r²SCAN gives ullmannite-type NiSbSe a CIE 1976 lightness of 75, an a* value of 2, a CIELAB yellow-blue coordinate b* of -6 and a chroma C* of 6.

r²SCAN gives KHgPd2F8 [P-1] a volume of 15 Å3/atom.

r²SCAN+rVV10 predicts that K2CeI2Cl4 [C2/m] has a DOS effective mass md* of the conduction band of 39 m₀, an effective density of states in the conduction band at room temperature of 6.1e+21 per cm³, an energy of the next conduction band above the lowest one of 0.17 eV, a mh of 7.7 m₀, a density-of-states mass md* for holes of 11 m₀ and an effective density of states in the valence band at room temperature of 9e+20 per cm³.

r²SCAN gives Pd4GaBi [Pmna] a minimum Pd–Ga interatomic distance of 2.51 angstrom and a minimum Pd–Bi interatomic distance of 2.79 angstrom.

r²SCAN gives Sc4MgIr2Ga [R-3m] a Sc-3d N(EF) per eV per Sc atom of 0.62, an Ir-5d N(EF) per eV per Ir atom of 0.23, a Ga-4s N(EF) per eV per Ga atom of 0.052 and a Ga-4p N(EF) per eV per Ga atom of 0.18.

r²SCAN+rVV10 shifted to the HSE06 gap predicts that AlSb2Te2BrCl4 [C2/c] has a n (λ = 589 nm, E at 20° to a) of 2.71, a n (λ = 589 nm, E at 12° to c) of 3.15 and a b-axis refractive index at 589 nm of 3.75.

r²SCAN+rVV10 predicts that Cs5PtBi2 [R-3m] has a mean Bader basin volume V_Bader of Cs of 40.7 Å3, a mean Bader basin volume V_Bader of Pt of 37.9 Å3 and a mean Bader basin volume V_Bader of Bi of 57.2 Å3.

r²SCAN gives LaRhAl4 [Cmcm] an EFG Vzz (La) of 9.03 ×10²¹ V/m², a (Vxx − Vyy)/Vzz at the La site of 0.61, an absolute value of eQV_zz/h at the lanthanum nucleus of 45.0 MHz, a max. NQR freq. (La) of 9.26 MHz, an EFG Vzz (Rh) of 3.37 ×10²¹ V/m² and a (Vxx − Vyy)/Vzz at the Rh site of 0.38.